DFT results

Compound  System  Functional  Quadrupole coupling eQVzz/h of ⁶⁷Zn [MHz]  Field-gradient asymmetry η  Net spin on the atom (in its Voronoi cell) [electrons]  Net s spin on the atom (in its PAW sphere) [electrons]  Net p spin on the atom (in its PAW sphere) [electrons]  Net d spin on the atom (in its PAW sphere) [electrons]
zinc oxide  pair made of Cu at the Zn position and a vacant Zn site, charge -1, spin 1, about Cs symmetry, nucleus: Zn with 4 O at 1.96 to 2.01 Å, 3.28 Å from the atom with the most spin, mean of 2 alike  hybrid DFT (HSE06)  6.91  0.42  0.001  -0.001  -0.001  0.003